First-principles data

* bare Co(0001) as against amorphous SiO$_2$ with 4.1 × 10¹⁴ OH/cm², initial uptake of WCl5 with no inhibitor, precursor at 10 Pa: transition-state theory on rev-vdW-DF2//r2SCAN+rVV10 (no better than guessing on published processes) (remark: this method missed its lab check on sticking probabilities; first steps on ideal surfaces, not a film's selectivity; one patch of a glass that a learned potential made; the slab has a lower form; this approach missed its lab check on selectivity; uptake on Co(0001) may be too high) log10 of the ratio of the uptake rate on Co(0001) to that on SiO$_2$ at 250 °C 1.3, log10 of the ratio of the uptake rate on Co(0001) to that on SiO$_2$ at 400 °C 2.0, log10 of the ratio of the uptake rate on Co(0001) to that on SiO$_2$ at 550 °C 2.3